DFT results

Crystal & System & Theory & Remark & Transition level above valence band of amorphous InGaZn4O7 (+1/0) [eV] \\
\hline
N substituting for O near the a-Al2O3/a-InGaZn4O7 interface & 6.4 Å into the a-InGaZn4O7 from interface 1 & HISS & one site in one model; a metastable level in HSE06; the glass itself may hold the carrier; includes a wider rearrangement of the stack; the same calculation in HSE06 missed its lab check & 2.55 \\